At the HSE level, a magnesium–manganese defect pair (MgGa–MnGa) in wurtzite gallium nitride in P63mc, #186 (charge 0, spin 3/2, about Cs symmetry, nucleus: Mn with 4 N at 1.81 to 1.94 Å, part of the defect and with the most spin) (remark: transition-metal guests' couplings missed their lab check; the orbital term is left out, and may be large) shows a principal ⁵⁵Mn hyperfine value (smallest in size) of -34.9 MHz, a principal ⁵⁵Mn hyperfine value (middle in size) of -65.6 MHz, a principal ⁵⁵Mn hyperfine value (largest in size) of -168 MHz and a core-polarization part of the isotropic ⁵⁵Mn hyperfine coupling of -253 MHz.